{"compound": "BeHgZn2Te4", "space_group": "I-4, #82", "system": "neutral interstitial Li atom (Li_{i}), 32-atom cell, from the pure elements", "method": "r2SCAN+D4", "E_form [eV]": 0.26}
{"compound": "ordered Cd0.25Hg0.125Zn0.625S", "space_group": "P1, #1", "system": "neutral Zn vacancy (VZn) (site 1 of 5), 32-atom cell, from the pure elements", "method": "DFT (LDA)", "remark": "doubtful: it includes the strain energy of another functional's geometry", "E_form [eV]": 4.20}
{"compound": "ordered In0.1Al0.9Sb", "space_group": "P1, #1", "system": "neutral Sb vacancy (VSb) (site 3 of 10), 40-atom cell, from the pure elements", "method": "PET-OMAD-S (machine-learned potential)", "E_form [eV]": 3.10}
{"compound": "TlCuZrSe3", "space_group": "Cmcm, #63", "system": "neutral Se vacancy (VSe) (4-fold site), 36-atom cell, from the pure elements", "method": "DFT (r2SCAN)", "E_form [eV]": 2.85}